Computed values

Crystal, System, Method, Remark, Result
single oxygen solute atom on a substitutional site 2.3 Å below the (111) surface of palladium, relaxed O position: off-site, RPBE on rescaled rev-vdW-DF2 geometries, the same calculation in rev-vdW-DF2 missed its lab check on pure metals, "substitution energy ΔE_sub (O reservoir: H2O gas minus H2, Pd reservoir: solid Pd) 3.27 eV; segregation energy relative to the equivalent site 4.5 Å below the surface (negative if this site is favored) -0.24 eV"
substitutional Ge at a lattice site 0.8 Å below the stepped Ru(10-15) surface, -, BEEF-vdW on rescaled rev-vdW-DF2 geometries, the same calculation in rev-vdW-DF2 missed its lab check on pure metals, Ge_Ru defect formation energy with chemical potentials from solid Ge and solid Ru -1.26 eV; segregation energy relative to the equivalent site 3.9 Å below the surface (negative if this site is favored) -1.43 eV
Ga in place of one Mo atom 1.2 Å below the Si-terminated hexagonal MoSi2(10-11) surface, Ga relaxes off the site, RPBE on rescaled rev-vdW-DF2 geometries, the same calculation in rev-vdW-DF2 missed its lab check on pure metals, "substitution energy of Ga for Mo (Ga referenced to gas-phase GaH3 minus 3/2 H2, Mo to solid Mo) 0.42 eV; segregation energy relative to the equivalent site 4.6 Å below the surface (negative if this site is favored) -2.26 eV"
N in place of one Ni atom 4.2 Å below the Al/Ni-terminated NiAl(110) surface, N relaxes off the site, RPBE on rescaled rev-vdW-DF2 geometries, the same calculation in rev-vdW-DF2 missed its lab check on pure metals, formation energy of substitutional N on the Ni site relative to NH3(g) − 3/2 H2(g) and ferromagnetic Ni(s) 2.66 eV
Mo_Si defect 2.1 Å beneath the Sc-terminated (010) surface of ScSi, "axes c < a < b, Mo relaxes off the site", r2SCAN+rVV10 on rescaled rev-vdW-DF2 geometries, the same calculation in rev-vdW-DF2 missed its lab check on pure metals; a host atom moved far off its site, Mo_Si defect formation energy with chemical potentials from solid Mo and solid Si 2.85 eV; segregation energy relative to the equivalent site 5.4 Å below the surface (negative if this site is favored) -0.62 eV
Ge substituting for one Mo atom in the outermost plane of stepped Mo(321), -, r2SCAN+rVV10 on rescaled rev-vdW-DF2 geometries, the same calculation in rev-vdW-DF2 missed its lab check on pure metals, Ge_Mo defect formation energy with chemical potentials from solid Ge and solid Mo -2.12 eV; segregation energy relative to the equivalent site 4.0 Å below the surface (negative if this site is favored) -2.19 eV
N in place of one Si atom in the top plane of the Si-terminated C49-TiSi2(021) surface, "axes a < c < b, N relaxes off the site", RPBE on rescaled rev-vdW-DF2 geometries, the same calculation in rev-vdW-DF2 missed its lab check on pure metals; the real surface would probably be partly covered by its own adatoms, "substitution energy of N for Si (N referenced to gas-phase NH3 minus 3/2 H2, Si to solid Si) 0.44 eV; segregation energy relative to the equivalent site 5.4 Å below the surface (negative if this site is favored) -2.20 eV"
single arsenic solute atom on a substitutional site 1.8 Å below the (100) surface of rhodium, -, r2SCAN+rVV10 on rescaled rev-vdW-DF2 geometries, the same calculation in rev-vdW-DF2 missed its lab check on pure metals, "substitution energy of As for Rh (As referenced to gas-phase AsH3 minus 3/2 H2, Rh to solid Rh) -0.86 eV; segregation energy relative to the equivalent site 3.7 Å below the surface (negative if this site is favored) -0.17 eV"
Br_Mo defect 2.4 Å beneath the Si-terminated (110) surface of Mo3Si, -, r2SCAN+rVV10 on rescaled rev-vdW-DF2 geometries, "the same calculation in rev-vdW-DF2 missed its lab check on pure metals; metastable, as a structure with a displaced host atom lies over 1 eV lower", E_f(Br_Mo) vs. HBr(g) − 0.5 H2(g) and solid Mo 5.23 eV; segregation energy relative to the equivalent site 4.1 Å below the surface (negative if this site is favored) 0.13 eV
Cl_Nb defect 4.1 Å beneath the Si-terminated (10-12) surface of NbSi2, relaxed Cl position: off-site, r2SCAN+rVV10 on rescaled rev-vdW-DF2 geometries, the same calculation in rev-vdW-DF2 missed its lab check on pure metals, E_f(Cl_Nb) vs. HCl(g) − 0.5 H2(g) and solid Nb 6.06 eV
Ge substituting for one Si atom at a depth of 0.3 Å in Ni/Si-terminated NiSi(111), axes chosen so that b < a < c, rev-vdW-DF2, this method missed its lab check on pure metals, Ge_Si defect formation energy with chemical potentials from solid Ge and solid Si -0.07 eV; segregation energy relative to the equivalent site 4.9 Å below the surface (negative if this site is favored) -0.53 eV
F in place of one N atom 2.4 Å below the N-terminated ε-TaN(10-11) surface, -, BEEF-vdW on rescaled rev-vdW-DF2 geometries, "the same calculation in rev-vdW-DF2 missed its lab check on pure metals; magnetic, but relaxed without spin; metastable, as the impurity lies over 1 eV lower away from the site", "substitution energy (F taken from gaseous HF minus ½ H2, N returned to gaseous NH3 minus 3/2 H2) 3.23 eV; segregation energy relative to the equivalent site 4.8 Å below the surface (negative if this site is favored) -0.33 eV"
W on Ta's site in amorphous Ta40W35Si25, mean over sites, RPBE on r2SCAN geometries, not checked against measurements; a learned potential made the glass; only 2 sites gave a value, substitutional formation energy referenced to bulk W and bulk Ta 0.52 eV
substitutional Si at the Al site 4.9 Å below the Al/Sc-terminated Al3Sc(111) surface, -, r2SCAN+rVV10 on rescaled rev-vdW-DF2 geometries, the same calculation in rev-vdW-DF2 missed its lab check on pure metals, Si_Al defect formation energy with chemical potentials from solid Si and solid Al 0.17 eV
one Cl atom filling a single W vacancy 3.1 Å beneath the Si-terminated (112) facet of tetragonal-phase WSi2, relaxed Cl position: off-site, rev-vdW-DF2, this method missed its lab check on pure metals, E_f(Cl_W) vs. HCl(g) − 0.5 H2(g) and solid W 4.81 eV; segregation energy relative to the equivalent site 5.1 Å below the surface (negative if this site is favored) -1.01 eV
substitutional La on the W site in amorphous WN, averaged over sites, RPBE on r2SCAN geometries, not checked against measurements; a learned potential made the glass, substitutional formation energy referenced to bulk La and bulk W -0.90 eV
substitutional I at the Co site 3.0 Å below the Co/Si-terminated CoSi(100) surface, relaxed I position: off-site, rev-vdW-DF2, "this method missed its lab check on pure metals; the clean slab may be magnetic; metastable, as a structure with a displaced host atom lies over 1 eV lower", "energy to replace cobalt with iodine, using ferromagnetic solid cobalt and gas-phase HI minus ½ H2 as reservoirs 6.90 eV"
S_Ta defect 0.8 Å beneath the Si-terminated (10-12) surface of TaSi2, relaxed S position: off-site, RPBE on rescaled rev-vdW-DF2 geometries, "the same calculation in rev-vdW-DF2 missed its lab check on pure metals; metastable, as the impurity lies lower away from the site", "substitution energy ΔE_sub (S reservoir: H2S gas minus H2, Ta reservoir: solid Ta) 1.52 eV; segregation energy relative to the equivalent site 4.2 Å below the surface (negative if this site is favored) -2.92 eV"
C_Al defect 5.5 Å beneath the Al-terminated (110) surface of γ-TiAl, "hkl relative to the 4-atom cell axes, relaxed C position is off-site", r2SCAN+rVV10 on rescaled rev-vdW-DF2 geometries, the same calculation in rev-vdW-DF2 missed its lab check on pure metals; the slab may have a lower magnetic state, substitution energy E_subst with CH4 gas minus 2 H2 as the C source and solid Al as the Al sink 3.44 eV
Ge substituting for one Cu atom in the first layer of the Cu(111) surface, -, BEEF-vdW on rescaled rev-vdW-DF2 geometries, the same calculation in rev-vdW-DF2 missed its lab check on pure metals, Ge_Cu defect formation energy with chemical potentials from solid Ge and solid Cu -0.51 eV; segregation energy relative to the equivalent site 4.1 Å below the surface (negative if this site is favored) -0.56 eV
Ga in place of one Al atom 2.2 Å below the Al/Rh-terminated RhAl(110) surface, -, RPBE on rescaled rev-vdW-DF2 geometries, the same calculation in rev-vdW-DF2 missed its lab check on pure metals, "substitution energy of Ga for Al (Ga referenced to gas-phase GaH3 minus 3/2 H2, Al to solid Al) -0.33 eV; segregation energy relative to the equivalent site 4.3 Å below the surface (negative if this site is favored) -0.02 eV"
I in place of one Ni atom in the top plane of the ferromagnetic Ni(111) surface, relaxed I position: off-site, rev-vdW-DF2, this method missed its lab check on pure metals, "energy to replace nickel with iodine, using ferromagnetic solid nickel and gas-phase HI minus ½ H2 as reservoirs -1.37 eV; segregation energy relative to the equivalent site 4.0 Å below the surface (negative if this site is favored) -3.54 eV"
substitutional Sb at a lattice site 4.6 Å below the stepped Ir(211) surface, -, r2SCAN+rVV10 on rescaled rev-vdW-DF2 geometries, the same calculation in rev-vdW-DF2 missed its lab check on pure metals, "substitution energy of Sb for Ir (Sb referenced to gas-phase SbH3 minus 3/2 H2, Ir to solid Ir) -0.06 eV"
P in place of one Si atom 1.9 Å below the Co/Si-terminated CoSi2(110) surface, -, BEEF-vdW on rescaled rev-vdW-DF2 geometries, the same calculation in rev-vdW-DF2 missed its lab check on pure metals, "substitution energy of P for Si (P referenced to gas-phase PH3 minus 3/2 H2, Si to solid Si) 0.03 eV; segregation energy relative to the equivalent site 3.8 Å below the surface (negative if this site is favored) 0.07 eV"